Calculated properties

Crystal  Symmetry  Case  Method  Vibrational energy ħω of He in the fixed host (lower of two modes across the path) [meV]  Vibrational energy ħω of He in the fixed host (higher of two modes across the path) [meV]
cubic nickel monoaluminide  Pm$\bar{3}$m  interstitial helium (He$_{i}$) diffusion, highest-energy TS for 3D migration, He coordination: 2 Ni + 3 Al  r2SCAN  56  61
ZrSi2  Cmcm  He migration by the interstitial mechanism, at the highest saddle for diffusion within the (010) plane, He next to 1 Zr and 2 Si, host Si displaced off the lattice sites  r2SCAN  57  88